First-principles data

LuCuGe (#194); DFT (PBEsol); atomic volume: 17.5 A^3/atom
CaF2 (Fm-3m), -1% uniaxial strain along [110]; DFT (PBEsol); strain energy per atom: 0.408 meV/atom; applied uniaxial stress (σ > 0 for tension): -0.987 GPa
GaAl$_3$PSb$_3$ (#160); HSE06 hybrid DFT; enthalpy of formation: -0.29 eV atom⁻¹
FeCo2PdN (P4/mmm); HSE06 hybrid DFT; enthalpy of formation: -0.27 eV atom⁻¹
NaRhS2 (P-3m1); r²SCANh; calculated minimum direct band gap: 2.096 eV
Hf$_3$S$_2$SeTe$_3$ (#146), -1% (0001) biaxial strain; r²SCAN+rVV10; electronic DOS in a window of about ±0.2 eV centered on the Fermi energy: 0.119 states/eV per atom
TiIrZn$_2$ (#216); r2SCAN meta-GGA; enthalpy of formation: -0.47 eV atom⁻¹
Al$_4$AsS$_3$ (#139), +3.6% uniaxial deformation along [001]; TM; calculated band gap: 0.00 eV